Calculated properties

orthorhombic Ca2CoCu2O5 (Cmmm) by r²SCAN => net moment 0.28 μB per atom
monoclinic Co2Pd3Ni (Cm), Zn_Ni, 1 in 6 by r²SCAN (remark: doubtful: the cells may differ in a second way, such as a distortion that only some of them made, so their differences needn't come from the stated change) => lattice constant a 13.47 Å, lattice constant b 2.693 Å, lattice constant c 4.626 Å, mean distance from the doped site to its 12 nearest neighbours 2.665 Å, change in volume per atom 0.841 %
Sc3Cd2InO8 (Cm) by PBEsol => shear modulus (Hill average) 34.76 GPa, Young's modulus (Hill average) 96.65 GPa, Poisson's ratio (Hill average) 0.390
monoclinic GaAlNP (Cm) by HSE06 => theoretical widest gap near the Fermi level 0.911 eV, theoretical gap between filled and empty levels 0.911 eV
triclinic Hf2FeCoNi5 (P-1) by MACE-MPA-0 (machine-learned potential) => energy of formation -0.39 eV per atom
orthorhombic CdTe(100) surface (Pnma), 14.1 Å film by PBEsol+D3(BJ) => ionization potential 5.67 eV [experiment: CdTe (F-43m): ionisation energy 5.72 eV]
tetragonal MgY2Sc (P4mm) by PET-OMat-S (machine-learned potential) => bulk modulus 39 GPa
monoclinic HfTiSnS6 (Cm) by r2SCAN0 => median energy of the optical transitions 6.154 eV
monoclinic Sc4Ni4Ga3Si (P2/m) by MS-B86bl (remark: doubtful: it includes the strain energy of another functional's geometry) => energy of formation -0.66 eV per atom
cubic MnFe3Te4 (P-43m) by AM05 (remark: not the ground state) => net moment 0.83 μB per atom
Mg4ZnIn5 (P-1) by HISS => density of states within about 0.4 eV of the Fermi level 0.325 states/eV per atom
tetragonal MgPd2Zn (P4/mmm), V_Mg×, 32-atom cell, from the pure elements by PBEsol => defect formation energy 2.21 eV
orthorhombic TiCoNi2Al2(010) surface (Cmmm), 6.2 Å film by optPBE-vdW (remark: doubtful: it includes the strain energy of another functional's geometry) => surface energy 1.48 J/m²
Ta2Nb2Ru (C2/m) by MACE-MPA-0 (machine-learned potential) => volume 17.2 Å³ per atom
wolframite-type GaTaO4 (P2/c), Pt_Ga, 25% Pt by LAK => net spin moment of the cell 1 μB, largest spin moment on one atom 0.637 μB
tetragonal Zr2Pt9Sn (P4/mmm), Ni_Pt (site 2 of 4), 1 in 18 by r²SCAN => substitution energy 0.80 eV
cubic Ra2FeTaO6 (Fm-3m), V_O×, 40-atom cell by r2SCAN+rVV10 (remark: not the ground state) => net spin moment of the cell 18 μB, largest spin moment on one atom 3.996 μB
triclinic Sr3In7Ga4 (P-1), Sr_In× (5-fold site), 28-atom cell by r2SCAN+rVV10 => density of states within about 0.4 eV of the Fermi level 0.337 states/eV per atom
tetragonal Ge4Si3 (I-4m2), V_Si× (site 3 of 3), 28-atom cell by r²SCAN => mean outward shift of the defect site's first shell of neighbours -0.049 Å, largest shift of a host atom 0.067 Å
rhombohedral Pd4GaAl3 (R3), Ga_Pd× (13-fold site), 32-atom cell by r²SCAN => mean outward shift of the defect site's first shell of neighbours 0.029 Å, largest shift of a host atom 0.131 Å
monoclinic Ag5Zn2Ga4(100) surface (C2/m), 9.2 Å film by r²SCAN => surface energy 1.06 J/m²
monoclinic V3Se4(010) surface (C2/m), 8.3 Å film by HSEsol (remark: not the ground state; doubtful: it includes the strain energy of another functional's geometry) => surface energy 0.57 J/m²
SrSeO4 (P21/c), (001) surface, 6.9 Å film by r²SCAN => ionization potential 7.86 eV
MgTe (R-3m), sheet, 2 layers by TASK => theoretical band gap 4.16 eV [experiment: bulk MgTe (zincblende, F-43m): band gap 3.4 eV (direct, low temperature)]